Simulation summary

Within AK13, GaAl₄P₂As₃ (R3m) (+1.8% shear strain between [11-20] and [0001]) (remark: doubtful) is found to have a CBM effective mass of 0.47 m_e.
Within r2SCAN meta-GGA, hexagonal La2O3 (P-3m1) (+2.4% shear strain between [0001] and [1-100]) is found to have a CBM effective mass of 1.30 m_e.
ordered In₀.₆Sc₀.₄N (C2/m) was studied in r2SCAN meta-GGA, where its CBM effective mass equals 0.20 m_e.
Within DFT (PBEsol), ilmenite-type zinc metatitanate (remark: doubtful) is found to have a CBM effective mass of 3.26 m_e.
Within HSEsol, cadmium metasilicate (P2₁/c) (+1% uniaxial strain along [010]) is found to have a CBM effective mass of 0.38 m_e.
ordered Cd₀.₂₅Mg₀.₇₅O (Pmm2) was studied in HLE17, where its CBM effective mass equals 0.40 m_e.
Within r²SCAN+D3(BJ), C₄H₄GaI₃N₂ (P1̄) (-3.6% biaxial strain in the (010) plane) (remark: doubtful) is found to have a CBM effective mass of 3.91 m_e.
Within r²SCAN+rVV10, AuInSnTe₄ (I4̄) is found to have a CBM effective mass of 0.07 m_e.
Within TASK, CaAgTeF (P4/nmm) (+1% uniaxial strain along [001], other dimensions held) is found to have a CBM effective mass of 0.37 m_e.
Within AM05, Na₂AlGaSSe₃ (P1) (on the lattice of Cu2AlGaSSe3) is found to have a CBM effective mass of 0.25 m_e.
Within r²SCAN+D3(BJ), LaClAt₂ (R3m) (remark: doubtful) is found to have a CBM effective mass of 1.16 m_e.
AlSiGe2C3N (Pm) was studied in HSE06 hybrid DFT, where its CBM effective mass equals 0.36 m_e.